Calculated properties

formula	case	theory	remark	lattice thermal conductivity at 200 K [W/(m K)]	lattice thermal conductivity at 400 K [W/(m K)]	lattice thermal conductivity at 600 K [W/(m K)]
zincblende gallium monoarsenide	Ga-site Ta (Ta(Ga)), q = +2, n_def = 1 × 10²⁰ cm⁻³, no scattering by free carriers	PBEsol (partly with r2SCAN force constants) + T-matrix and Boltzmann transport	the same calculation in r2SCAN missed its lab check on dopants that give free carriers; the defect's scattering is probably a little low; from a small supercell, whose images affect the defect strongly	23.2	13.8	9.91